HSE06 predicts that the point defect Mg_Cu in chalcopyrite copper aluminum ditelluride has a (1+/1-) defect level above the top of the valence band of 1.87 eV and a (1+/1-) defect level below the bottom of the conduction band of 0.39 eV. r2SCAN with HSE06 band edges gives the point defect Hᵢ in ordered ZnSiSb₀.₅As₁.₅ in No. 5 a (1+/1-) defect level above the top of the valence band of 0.59 eV and a (1+/1-) defect level below the bottom of the conduction band of 0.80 eV. r2SCAN predicts that the point defect V_O× in dicalcium cuprate in No. 71 (site 2d at 0.5 0 0.5, O-rich) has a formation energy E_f of 2.9 eV. HSE06 predicts that the (001) surface of Ba5Sb2OSe in P4/mmm (ending in BaSe over Ba, from the bulk band edges) has a conduction band minimum below the vacuum level of 2.4 eV. r2SCAN predicts that a (210)-oriented GeMoZr surface in No. 62 (terminated by Ge over Zr) has a surface energy σ of 1.9 J/m². r2SCAN gives a (213̄0)-oriented vanadium monosulfide surface in No. 194 (terminated by S over 2 V, S and S, from the bulk band edges) a conduction band minimum below the vacuum level of 3.5 eV. r2SCAN predicts that a (100)-oriented MgMo₃S₄ surface in No. 2 (terminated by Mg over S, from the bulk band edges) has a conduction band minimum below the vacuum level of 3.4 eV. r2SCAN predicts that a (101)-oriented H₄PdRb₂ surface in No. 136 (terminated by Rb over 2 H) has a surface energy σ of 0.1 J/m². As measured, RuO2 (P42/mnm) has a work function of 5 eV (approximate, electrode). r2SCAN gives a (101)-oriented rutile-type ruthenium dioxide surface (terminated by O over Ru) a vacuum work function of 5.3 eV. r2SCAN with HSE06 band edges predicts that the point defect Cl_O in Ge₂O₆Si in No. 15 (site 8f at 0.25 0.05 0.71, in the growth that favours it most) has a formation energy with the Fermi level at midgap of 1.20 eV. r2SCAN with HSE06 band edges gives interstitial Zn in Mg3ZnO4 in Pm-3m (remark: further charges may be stable) a (2+/1+) defect level above the top of the valence band of 3.28 eV, a (2+/1+) defect level below the bottom of the conduction band of 0.92 eV, a (1+/0) defect level above the top of the valence band of 3.72 eV and a (1+/0) defect level below the bottom of the conduction band of 0.48 eV. r2SCAN gives a (011̄2)-oriented scandium oxide surface in No. 167 (terminated by O over Sc) a surface energy σ of 1.4 J/m². HSE06 gives the point defect F_O in K₂O₁₂P₄Sr in No. 82 (site 8g at 0.11 0.69 0.04) a (1+/1-) defect level above the top of the valence band of 5.00 eV and a (1+/1-) defect level below the bottom of the conduction band of 2.64 eV. HSE06 gives In on Sn's site next to a vacancy of Sn in α-SnO in P4/nmm a pair binding energy (E_F at the VBM, positive = bound) of 0.27 eV, a pair binding energy (E_F at midgap, positive = bound) of -0.29 eV, a pair binding energy (E_F at the CBM, positive = bound) of -0.29 eV and a pair binding energy (neutral pair from neutral constituents, positive = bound) of 0.27 eV. r2SCAN gives ilmenite-type zinc metagermanate in No. 148 a NN Ge–O separation of 1.87 Å and a NN Zn–O separation of 1.99 Å. r2SCAN+rVV10 with HSE06 band edges gives Te vacancy in 2H-MoTe2 in P63/mmc a number of unpaired electrons in the 0 charge state of 0.00 and a number of unpaired electrons in the -1 charge state of 1.